Computed values

r2SCAN+rVV10 predicts that an Al atom (in AlCl2; bonded to 2 Cl, and to 2 O of the surface) of the adsorbed product of the step O-H* + AlCl3 → O-AlCl2* + HCl on hydroxylated bixbyite In2O3(111), with 3.4 bridging OH per nm² (coverage 0.56 per nm²) (remark: the product may have lower forms) has a smallest bond length d(Al–Cl) of 2.10 angstrom, a largest bond length d(Al–Cl) of 2.16 angstrom, a d<sub>min</sub>(Al_ads–O_surf) of 1.75 angstrom, a d<sub>max</sub>(Al–O) to the surface of 1.80 angstrom and a z coordinate relative to the highest non-hydrogen atom of the slab without adsorbate of 1.3 angstrom.
r2SCAN+rVV10 gives an Al atom (in AlCl2; bonded to 2 Cl, and to 2 O of the surface) of the adsorbed product of the step O-H* + AlCl3 → O-AlCl2* + HCl on hexagonal La<sub>2</sub>O<sub>3</sub>(0001) hydroxylated to 10.0 OH groups/nm² (coverage 0.83 per nm²) (remark: one of several forms of this termination; the surface is metastable, as it has a lower form; the product may have lower forms) a smallest bond length d(Al–Cl) of 2.15 angstrom, a largest bond length d(Al–Cl) of 2.19 angstrom, a d<sub>min</sub>(Al_ads–O_surf) of 1.71 angstrom, a d<sub>max</sub>(Al–O) to the surface of 1.79 angstrom and a z coordinate relative to the highest non-hydrogen atom of the slab without adsorbate of 1.1 angstrom.